4H-silicon carbide, Sc-Mg pair (Sc_Si–Mg_Si), 4H polytype, charge +1, spin 2, on the hexagonal site of Si and the quasi-cubic site of Si, about Cs symmetry, nucleus: C with 3 Si at 1.86 to 1.88 Å and 1 Sc at 2.16 Å, with the most spin
functional: DD-PBE0 on HSE06 geometries
remark: the ground state is unsure
¹³C Fermi contact term a: 13.1 MHz
¹³C anisotropic hyperfine parameter b (A∥ = a + 2b): 12.9 MHz
site spin magnetisation (Voronoi-cell integration): 0.539 electrons